Within MACE-MPA-0 (machine-learned potential), RuFeP4 (P2/m) is found to have a formation energy from the elements of -0.6 eV atom⁻¹.

IrPt2AgO6 (R3) was studied in DFT (PBEsol), where its formation energy from the elements equals -0.3 eV atom⁻¹.

ScCu2Co (P4/mmm) was studied in hybrid DFT (HSE06) (remark: doubtful: it includes the strain energy of another functional's geometry), where its formation energy from the elements equals 0.0 eV atom⁻¹.

Within vdW-DF-cx, WPtSe2Te2 (P-3m1) (remark: doubtful: it includes the strain energy of another functional's geometry) is found to have a formation energy from the elements of -0.1 eV atom⁻¹.

Within DFT (r2SCAN), MgCu2HfSe4 (I-4) is found to have a formation energy from the elements of -0.9 eV atom⁻¹.

Within MACE-MPA-0 (machine-learned potential), Ti4CuNi (P4/mmm) is found to have a formation energy from the elements of -0.2 eV atom⁻¹.

Fe3Ni (Immm) was studied in DFT (PBEsol), where its formation energy from the elements equals 0.0 eV atom⁻¹.

Sb4O2S2TeSe (P-1) (ordered P-1 structure with 100% unlike-atom pairs) was studied in MACE-MPA-0+D3(BJ) (machine-learned potential), where its formation energy from the elements equals -0.7 eV atom⁻¹.